Simulation summary

MnRh2Al3 (space group P4/mmm) / DFT (PBEsol) / density of states within about 0.4 eV of the Fermi energy 0.470 states/eV per atom / spin polarization near EF -49.83 % / maximum atom-resolved spin moment 1.738 μ_B
Ba4 Po1 Te3 (space group Pm-3m, no. 221), ε_biax = +2.4% in the (001) plane / DFT (PBEsol) / theoretical E_gap 1.44 eV
Cu1 P1 Ru1 (space group F-43m, no. 216) / r2SCAN meta-GGA / density of states within about 0.2 eV of the Fermi energy 0.475 states/eV per atom / Fermi velocity averaged over the Fermi surface 6.381 10⁵ m/s / orientationally averaged unscreened plasma frequency 6.672 eV / ⟨ρλ⟩ (orientational average) 8.127 10⁻¹⁶ Ω m²
Ir1 Nb1 Ta2 (space group Fm-3m, no. 225) / DFT-LDA / theoretical E_gap 0.00 eV